Li2TlPuCl8 (space group Cmmm, no. 65) was studied in r2SCAN+rVV10, where its electron m* (∥ a) equals 0.41 m₀, its electron effective mass along the c axis equals 0.50 m₀ and its b-axis electron effective mass equals 2.1 m₀.